Q: What does HSE06 give for LaRhTeO6 [P-31c] (temperature: 300)?
A: The phonon thermal conductivity along c at room temperature from Boltzmann transport calculations with the HSE06 hybrid functional is 6.78 W/(m·K).

Task: estimate the HSE06 result for CdZnAlSbTe2 [Cm] (temperature: 300).
Answer: phonon thermal conductivity along c at room temperature from Boltzmann transport calculations with the HSE06 hybrid functional 6.25 W/(m·K)

Q: What does HSE06 give for ordered Mg0.8Cd0.2Se [P3m1] (temperature: 300)?
A: The phonon thermal conductivity along c at room temperature from Boltzmann transport calculations with the HSE06 hybrid functional is 4.54 W/(m·K).

Q: What does HSE06 give for CaCu2O4 [I41/a] (temperature: 300)?
A: The phonon thermal conductivity along c at room temperature from Boltzmann transport calculations with the HSE06 hybrid functional is 18.65 W/(m·K).

Task: estimate the HSE06 result for Mg2Ge2Sb3P [C2] (temperature: 300).
Answer: phonon thermal conductivity along c at room temperature from Boltzmann transport calculations with the HSE06 hybrid functional 7.45 W/(m·K)

Q: What does HSE06 give for Zn2GeSiP4 [I-4] (temperature: 300)?
A: The phonon thermal conductivity along c at room temperature from Boltzmann transport calculations with the HSE06 hybrid functional is 29.70 W/(m·K).

Task: estimate the HSE06 result for AlGeP [R3m] (temperature: 300).
Answer: phonon thermal conductivity along c at room temperature from Boltzmann transport calculations with the HSE06 hybrid functional 28.21 W/(m·K)